Simulation summary

Al2Zr (P6/mmm, hexagonal) by PBEsol => N(E) within ~0.4 eV of E_F 0.467 states/eV per atom, frequency of the highest optical mode at Γ in the computed cell 413.3 1/cm